Simulation summary

Within PBEsol on HSE06 geometries, an O vacancy with added 2 H (charge +4; 6.8 Å into the amorphous In3GaZn2O8 from the interface; nearest its centre are O at 1.4 Å, In at 2.0 Å and In at 2.0 Å) in a stack of Al2O3 on In3GaZn2O8 (both amorphous) (remark: atoms' shifts narrowly missed their lab check; one small model of the interface; includes a wider rearrangement of the stack; an unsure alignment; the passivant doesn't stay bonded at the defect; the defect has rebonded away from its first site) is found to have a defect-induced O 1s core-level binding-energy shift without final-state effects, for an individual atom 1.4 Å from the defect centre of 1.70 eV, an initial-state contribution to the defect-induced In 3d binding-energy shift ΔE_B of an individual atom 2.0 Å from the defect center (algebraically lower of 2 distinct shifts at that distance) of 0.89 eV, a defect-induced initial-state In 3d binding-energy shift for one atom 2.0 Å from the defect center (higher-valued of 2 site types at that distance) of 0.99 eV, a defect-induced O 1s core-level binding-energy shift without final-state effects, for an individual atom 2.1 Å from the defect centre of 1.04 eV, a defect-induced O 1s core-level binding-energy shift without final-state effects, for an individual atom 2.4 Å from the defect centre of 1.91 eV and a defect-induced In 3d core-level binding-energy shift without final-state effects, for an individual atom 2.5 Å from the defect centre of 1.19 eV.